Within DFT-PBEsol, the (101) surface of BaPd4Ge4 (I4/m) (8.3 Å film) is found to have a specific surface energy of 0.92 J/m².
a (1 0 0)-oriented In4GeS3 surface (I4/mmm) (11.2 Å slab) was studied in DFT-HSE06 (remark: doubtful: it includes the strain energy of another functional's geometry), where its specific surface energy equals 0.26 J/m².
a (0 1 0)-oriented fergusonite lutetium orthoniobate surface (10.8 Å slab) was studied in PET-OMat-S+D3(BJ) (machine-learned potential), where its specific surface energy equals 1.46 J/m².
Within DFT-PBEsol, a (1 0 0)-oriented sodium aluminum iodide surface (I-4) (10.7 Å slab) is found to have a specific surface energy of 0.02 J/m².
a (0 1 0)-oriented Ca5LaN4 surface (C2/m) (3.6 Å slab) was studied in DFT-HSE06 (remark: doubtful: it includes the strain energy of another functional's geometry), where its specific surface energy equals 0.79 J/m².
Within MEAM (force field), a (1 1 0)-oriented V8Co surface (I4/mmm) (12.3 Å slab) is found to have a specific surface energy of 2.58 J/m².
Within DFT-PBEsol, a (1 0 0)-oriented Mg4AgCu surface (I422) (6.5 Å slab) is found to have a specific surface energy of 1.06 J/m².
Within DFT-PBEsol, a (11-20)-oriented Pd2NiAu surface (R-3m) (9.6 Å slab) is found to have a specific surface energy of 1.76 J/m².